BLYP gives a neutral C_i center in La2Zn5Al3 [P-4m2] (30-atom supercell) a D(E) averaged from about 0.4 eV below to about 0.4 eV above EF of 0.433 states/eV per atom.
r2SCAN+D3(BJ)-ATM+SOC gives La2Nb25C27 [Immm] (close pair) a D(E) averaged from about 0.4 eV below to about 0.4 eV above EF of 0.343 states/eV per atom.
PBEsol predicts that a V2WSi2(100) slab [P4/mbm] (19.3 Å thick layer) has a specific surface energy of 2.6 J/m2.
r2SCAN predicts that Cu5In [P-62m] has an E_f of 0.0 eV atom⁻¹.